DFT-r2SCAN run on stannite-type ZnCu2SiTe4, (1 0 2) surface plane finished: surface energy = 0.40 J/m²
DFT-r2SCAN run on Co3Fe2Ge [P-3m1], (10-14) surface plane finished: surface energy = 2.20 J/m²
DFT-r2SCAN run on Al4B6O15 [R3], (40-41) surface plane (remark: may be polar) finished: surface energy = 1.41 J/m²
DFT-r2SCAN run on LuCuO3 [Pnma], (110) surface finished: surface energy = 1.55 J/m²
DFT-r2SCAN run on InAg4Li4 [I4/mmm], (2 1 0) surface plane finished: surface energy = 0.78 J/m²
DFT-r2SCAN run on Re2Y [P63/mmc], (10-11) surface plane finished: surface energy = 2.42 J/m²
DFT-r2SCAN run on V3Ta2Si [P63/mmc], (11-22) surface plane finished: surface energy = 2.69 J/m²
DFT-r2SCAN run on Ni2TaAl [Fm-3m], (211) surface, no spin finished: surface energy = 2.51 J/m²
r²SCAN+rVV10 run on C3AsN3F8 [C2/c], (0 0 1) surface plane finished: surface energy = 0.08 J/m²
DFT-r2SCAN run on MoDy2O6 [C2/c], (1 1 0) surface plane finished: surface energy = 0.93 J/m²
DFT-r2SCAN run on CuZn2GaS4 [Cm], (010) surface finished: surface energy = 0.49 J/m²
r²SCAN+rVV10 run on Zn6V [Fm-3m], (1 0 0) surface plane finished: surface energy = 1.51 J/m²
DFT-r2SCAN run on Sn2Au3Ca [Pnma], (1 0 1) surface plane finished: surface energy = 0.66 J/m²
DFT-r2SCAN run on RhHfGe [Pnma], (1 1 2) surface plane finished: surface energy = 1.82 J/m²
DFT-r2SCAN run on Al3PtLa [I4mm], (1 1 2) surface plane finished: surface energy = 1.29 J/m²
DFT-r2SCAN run on bcc Fe, (3 1 0) surface plane finished: surface energy = 2.48 J/m²; vs experiment: Fe (bcc, Im-3m): mean surface energy = 2.1 J/m²